Simulation summary

r2SCAN meta-GGA gives NbRuSb half-Heusler a ratio of bulk to shear moduli (K/G) of 2.48, a longitudinal sound velocity v_L of 5.58 km s⁻¹, a shear-wave speed c_s of 2.86 km s⁻¹, a v_m of 3.20 km s⁻¹, a Debye temperature of 354 K and a glass limit of κ_lat of 0.87 W/(m·K).
r²SCAN+rVV10 gives triclinic C30H28Co2N6O10 (P-1, no. 2) a ratio of bulk to shear moduli (K/G) of 2.53, a longitudinal sound velocity v_L of 4.70 km s⁻¹, a shear-wave speed c_s of 2.39 km s⁻¹, a v_m of 2.68 km s⁻¹, a Debye temperature of 380 K and a glass limit of κ_lat of 1.2 W/(m·K).
r2SCAN meta-GGA gives NdMn12 (I-4m2) (remark: metallic, and in good metals electrons carry most of the heat) a ratio of bulk to shear moduli (K/G) of 1.13, a longitudinal sound velocity v_L of 4.76 km s⁻¹, a shear-wave speed c_s of 3.03 km s⁻¹, a v_m of 3.33 km s⁻¹, a Debye temperature of 391 K and a glass limit of κ_lat of 0.93 W/(m·K).
r2SCAN meta-GGA gives Ta3Nb4W (P4/mmm) (remark: metallic, and in good metals electrons carry most of the heat) a ratio of bulk to shear moduli (K/G) of 4.09, a longitudinal sound velocity v_L of 4.55 km s⁻¹, a shear-wave speed c_s of 1.95 km s⁻¹, a v_m of 2.21 km s⁻¹, a Debye temperature of 252 K and a glass limit of κ_lat of 0.69 W/(m·K).
r2SCAN meta-GGA predicts that Ca2Ni4ZnGe3 (P-4m2) (remark: metallic, and in good metals electrons carry most of the heat) has a ratio of bulk to shear moduli (K/G) of 3.11, a longitudinal sound velocity v_L of 4.95 km s⁻¹, a shear-wave speed c_s of 2.35 km s⁻¹, a v_m of 2.64 km s⁻¹, a Debye temperature of 312 K and a glass limit of κ_lat of 0.84 W/(m·K).
r2SCAN meta-GGA gives MoMnRhSi (F-43m) (remark: metallic, and in good metals electrons carry most of the heat) a ratio of bulk to shear moduli (K/G) of 2.09, a longitudinal sound velocity v_L of 6.33 km s⁻¹, a shear-wave speed c_s of 3.42 km s⁻¹, a v_m of 3.81 km s⁻¹, a Debye temperature of 478 K and a glass limit of κ_lat of 1.3 W/(m·K).
r2SCAN meta-GGA predicts that monoclinic LiCaGaN2 (P2_1/c, no. 14) has a ratio of bulk to shear moduli (K/G) of 1.25, a longitudinal sound velocity v_L of 7.61 km s⁻¹, a shear-wave speed c_s of 4.73 km s⁻¹, a v_m of 5.21 km s⁻¹, a Debye temperature of 684 K and a glass limit of κ_lat of 1.8 W/(m·K).
r2SCAN meta-GGA predicts that orthorhombic Zr2CuAl4 (Cmcm, no. 63) (remark: metallic, and in good metals electrons carry most of the heat) has a ratio of bulk to shear moduli (K/G) of 1.76, a longitudinal sound velocity v_L of 6.55 km s⁻¹, a shear-wave speed c_s of 3.72 km s⁻¹, a v_m of 4.14 km s⁻¹, a Debye temperature of 478 K and a glass limit of κ_lat of 1.2 W/(m·K).
r2SCAN meta-GGA gives tetragonal WRu4Al3 (I4/mmm, no. 139) (remark: metallic, and in good metals electrons carry most of the heat) a ratio of bulk to shear moduli (K/G) of 1.83, a longitudinal sound velocity v_L of 6.54 km s⁻¹, a shear-wave speed c_s of 3.68 km s⁻¹, a v_m of 4.09 km s⁻¹, a Debye temperature of 509 K and a glass limit of κ_lat of 1.4 W/(m·K).
r2SCAN meta-GGA predicts that EuZrS3 (Pnma) has a ratio of bulk to shear moduli (K/G) of 1.90, a longitudinal sound velocity v_L of 5.09 km s⁻¹, a shear-wave speed c_s of 2.83 km s⁻¹, a v_m of 3.15 km s⁻¹, a Debye temperature of 330 K and a glass limit of κ_lat of 0.74 W/(m·K).
r2SCAN meta-GGA predicts that hexagonal La2NiGe3 (P6/mmm, no. 191) (remark: metallic, and in good metals electrons carry most of the heat) has a ratio of bulk to shear moduli (K/G) of 1.45, a longitudinal sound velocity v_L of 4.92 km s⁻¹, a shear-wave speed c_s of 2.95 km s⁻¹, a v_m of 3.26 km s⁻¹, a Debye temperature of 345 K and a glass limit of κ_lat of 0.76 W/(m·K).
r2SCAN meta-GGA predicts that CuMnNbS4 (Imma) (remark: metallic, and in good metals electrons carry most of the heat) has a ratio of bulk to shear moduli (K/G) of 2.53, a longitudinal sound velocity v_L of 5.31 km s⁻¹, a shear-wave speed c_s of 2.70 km s⁻¹, a v_m of 3.03 km s⁻¹, a Debye temperature of 341 K and a glass limit of κ_lat of 0.85 W/(m·K).
r²SCAN+U predicts that rhombohedral AlVF6 (R-3, no. 148) has a ratio of bulk to shear moduli (K/G) of 0.74, a longitudinal sound velocity v_L of 5.49 km s⁻¹, a shear-wave speed c_s of 3.81 km s⁻¹, a v_m of 4.14 km s⁻¹, a Debye temperature of 545 K and a glass limit of κ_lat of 1.4 W/(m·K).
r2SCAN meta-GGA gives Ba2Ag2Zn3 (C2/m) (remark: metallic, and in good metals electrons carry most of the heat) a ratio of bulk to shear moduli (K/G) of 2.59, a longitudinal sound velocity v_L of 3.05 km s⁻¹, a shear-wave speed c_s of 1.54 km s⁻¹, a v_m of 1.73 km s⁻¹, a Debye temperature of 171 K and a glass limit of κ_lat of 0.38 W/(m·K).
r2SCAN meta-GGA gives hexagonal Ca3Ag3Sb2As (P-62m, no. 189) (remark: metallic, and in good metals electrons carry most of the heat) a ratio of bulk to shear moduli (K/G) of 1.67, a longitudinal sound velocity v_L of 4.19 km s⁻¹, a shear-wave speed c_s of 2.42 km s⁻¹, a v_m of 2.68 km s⁻¹, a Debye temperature of 278 K and a glass limit of κ_lat of 0.61 W/(m·K).
r2SCAN meta-GGA predicts that orthorhombic Sc2SiAs (Cmcm, no. 63) (remark: metallic, and in good metals electrons carry most of the heat) has a ratio of bulk to shear moduli (K/G) of 1.52, a longitudinal sound velocity v_L of 6.56 km s⁻¹, a shear-wave speed c_s of 3.88 km s⁻¹, a v_m of 4.30 km s⁻¹, a Debye temperature of 476 K and a glass limit of κ_lat of 1.1 W/(m·K).